First-principles data

According to r²SCAN+rVV10, a vacuum-separated Hf0.5Zr0.5O2 (101) slab containing 6 cation planes and constructed from the tetragonal structure (space group P42/nmc) (indexed on a 3.6 × 3.6 × 5.2 Å cell, Hf and Zr in alternate planes, with 2 H2O taken up on each face, doped with 1 Si for Hf per 45 Å² cell, dopants in the second cation layer at the face with the higher vacuum level before doping) (remark: not checked against measurements) has a reaction energy for Si doping from alpha-cristobalite, expelling monoclinic-phase HfO2 of 0.447 eV per Si.